Formula & Space group & System & Method & Result \\
\hline
rhombohedral SiNF & R-3m & - & r²SCAN+D4 & energy of formation -2.08 eV/atom \\
orthorhombic Ir3In2GaB & Amm2 & (0 0 1) surface & RPBE & adsorption energy of H by RPBE -0.38 eV \\
triclinic Cs3SbTe4 & P1 & - & r²SCAN+rVV10 & net moment 0.00 μB/atom \\
Al impurity in strained Si(001) under Sb (ε = +2.5%, Δμ_Sb = −0.13 eV) & - & - & r2SCAN & surface energy 0.409 J/m²; clearing potential -1.13 eV; mean surface stress 0.101 N/m; distance to a phase boundary 0.96 eV \\